According to r2SCAN+rVV10, an antimony substitutional on selenium (site 4 of 4) in monoclinic Mg3Pb4S3Se4 in Cm, #8 (on 1 of 12 sublattice sites) has a substitution energy of 2.51 eV.
According to DFT-r2SCAN, Ge substituting for Ga (site 1 of 2) in CaGa4O7 in C2/c (1 in 8) has a lattice constant a of 13.14 Å, a lattice constant b of 9.159 Å, a lattice constant c of 5.647 Å, a mean distance from the doped site to its 4 nearest neighbours of 1.798 Å and a change in volume per atom of 1.433 %.
At the PET-OMat-S (machine-learned potential) level, orthorhombic Al4GaSb3Se3 in Pmm2, #25 shows a shear modulus (Hill average) of 19.13 GPa, a Young's modulus (Hill average) of 47.88 GPa, a highest zone-centre vibration of the computed cell of 391.5 cm⁻¹, an energy of mixing from Al5Sb3Se3 and Ga5Sb3Se3 in the Pmm2 structure of -21.54 meV/atom, a Poisson's ratio (Hill average) of 0.252 and a longitudinal speed of sound in a polycrystal of 3.782 km/s.
At the DFT-r2SCAN level, an antimony substitutional on tin (6-fold site) in tetragonal LaRuSn3 in I4mm, #107 (on 1 of 15 sublattice sites) shows a lattice constant a of 4.773 Å, a lattice constant c of 11.05 Å, a mean distance from the doped site to its 2 nearest neighbours of 2.560 Å and a change in volume per atom of -0.005 %.
At the DFT (LDA) level, a tetragonal V6Ga2C(101) slab in I4/mmm, #139 (thickness t = 4.4 Å) shows a density of states within about 0.2 eV of the Fermi level of 1.322 states/eV per atom.
At the DFT-r2SCAN level, a (0001) film of Ir4Co (about 11 Å thick ({111} on the underlying cubic axes), with Rh for the outermost Ir) shows a density of states within about 0.2 eV of the Fermi level of 1.248 states/eV per atom, a spin polarisation near the Fermi level of -10.09 % and a largest spin moment on one atom of 1.877 μB.
At the DFT-r2SCAN level, monoclinic MgSn2O3 in C2/m, #12 shows a median energy of the optical transitions of 5.123 eV.
According to DFT-HSE06, an orthorhombic Au5Cu(010) slab in Cmmm, #65 (thickness t = 12.2 Å) has a work function of 4.81 eV.
According to DFT-PBEsol, a rhombohedral MgAg4Al2(0001) slab in R-3m, #166 (thickness t = 6.9 Å) (remark: doubtful) has a work function of 3.80 eV.
At the SevenNet-0 (machine-learned potential) level, an orthorhombic TiV2Mn(100) slab in Immm, #71 (thickness t = 4.4 Å) shows a surface energy of 2.79 J/m².
According to DFT-PBEsol, a germanium substitutional on arsenic (next to 2 Ga and 2 In) in orthorhombic In3GaAs3Sb in Pmm2, #25 (on 1 of 12 sublattice sites) (remark: doubtful) has a substitution energy of 0.85 eV.
At the SevenNet-0 (machine-learned potential) level, a chlorine substitutional on selenium (site 3 of 3) in monoclinic Cd2Hg3Se3Te2 in Cm, #8 (on 1 of 9 sublattice sites) shows a substitution energy of -0.81 eV.
According to DFT-r2SCAN, the (0001) surface of Mn3Ge in P63/mmc (6.2 Å film) (remark: doubtful: it includes the strain energy of another functional's geometry) has a surface energy of 1.74 J/m².
According to DFT-r2SCAN, an yttrium substitutional on barium (9-fold site) in trigonal Ba5V5O14 in P-3m1, #164 (on 1 of 5 sublattice sites) (remark: doubtful) has a substitution energy of 0.57 eV.
According to MS1, a monoclinic ScAu5(010) slab in C2/m, #12 (thickness t = 8.1 Å) has a density of states within about 0.2 eV of the Fermi level of 0.445 states/eV per atom.
At the WC level, a tetragonal IrPt8(100) slab in I4/mmm, #139 (thickness t = 8.3 Å) shows a theoretical band gap of 0.00 eV.
According to DFT-PBEsol, a rhombohedral Cr2ZnC(11-20) slab in R-3m, #166 (thickness t = 8.4 Å) has a surface energy of 2.74 J/m².
At the HISS level, a trigonal Eu2O2S(10-11) slab in P-3m1, #164 (thickness t = 11.9 Å) (remark: doubtful) shows an electron affinity of 1.33 eV.
According to DFT-PBEsol, tetragonal Sr4Cu4SbAs3 in I4mm, #107 has a density of states within about 0.4 eV of the Fermi level of 0.150 states/eV per atom and an energy of mixing from SrCuAs and SrCuSb in the P4/nmm structure of 8.151 meV/atom.
At the DFT-PBEsol level, an antimony substitutional on germanium (site 4 of 12) in monoclinic SnGe6Si in Cm, #8 (on 1 of 36 sublattice sites) shows a density of states within about 0.4 eV of the Fermi level of 0.149 states/eV per atom.
At the vdW-DF3-opt2 level, a tantalum substitutional on copper in orthorhombic Ba2CuO3 in Immm, #71 (on 1 of 5 sublattice sites) shows a density of states within about 0.4 eV of the Fermi level of 0.164 states/eV per atom.
At the DFT-PBEsol level, a tetragonal Ir5Co4(100) slab in I4/mmm, #139 (thickness t = 7.8 Å) (remark: not the ground state) shows a density of states within about 0.2 eV of the Fermi level of 1.492 states/eV per atom, a spin polarisation near the Fermi level of -6.65 % and a largest spin moment on one atom of 1.841 μB.
According to WC, hexagonal Sc2Co3Ge in P63/mmc, #194 has a density of states within about 0.4 eV of the Fermi level of 1.082 states/eV per atom.
At the r2SCAN+rVV10 level, P substituting for Cd in wurtzite CdTe in P63mc (1 in 18) shows a net spin moment of the cell of 1 μB and a largest spin moment on one atom of 0.423 μB.